DFT results

ionizing electron–W(CO)5(OH2) collision producing W(CO)5 + H2O⁺ + 2e in the gas phase; ωB97M-V//ωB97X-D3(BJ) (remark: not checked against measurements); thermochemical threshold energy at 0 K 13.37 eV
the gas-phase dissociative electron attachment e⁻ + MoOF2 → MoF2 + O⁻; B2GP-PLYP-D3(BJ)//ωB97X-D3(BJ) (remark: not checked against measurements); thermochemical threshold energy at 0 K 5.56 eV
HfBr + Br⁺ + 2e⁻ channel in the electron ionization of gas-phase HfBr2; B2GP-PLYP-D3(BJ)//ωB97X-D3(BJ) (remark: not checked against measurements; includes a large, rough spin-orbit shift; spin-contaminated); thermochemical threshold energy at 0 K 16.31 eV
the gas-phase dissociative ionization e⁻ + SnH(NH2)3 → Sn(NH2)3⁺ + H + 2 e⁻; B2GP-PLYP-D3(BJ)//ωB97X-D3(BJ) (remark: not checked against measurements; a structure keeps a stray imaginary mode); thermochemical threshold energy at 0 K 9.46 eV
gas-phase dissociative electron attachment e⁻ + HfCp(NH2)2 → Hf(NH2)2 + Cp⁻; B2GP-PLYP-D3(BJ)//ωB97X-D3(BJ) (remark: not checked against measurements; the spin-orbit correction may lower a closed shell slightly too much); thermochemical threshold energy at 0 K 2.57 eV
electron-induced heterolytic cleavage SnH3(OH) → SnH2(OH)⁺ + H⁻ in the gas phase; ωB97M-V//ωB97X-D3(BJ) (remark: not checked against measurements); thermochemical threshold energy at 0 K 9.83 eV
gas-phase dissociative ionization e⁻ + GaMe3(PMe3) → GaMe3 + PMe3⁺ + 2 e⁻; r2SCAN-D4//ωB97X-D3(BJ) (remark: not checked against measurements); thermochemical threshold energy at 0 K 8.33 eV
gas-phase dissociative electron attachment e⁻ + CF3CH2 → CH2=CF2 + F⁻, parent molecule: 2,2,2-trifluoroethyl radical; CCSD(T)//ωB97X-D3(BJ) (remark: not checked against measurements); thermochemical threshold energy at 0 K -0.73 eV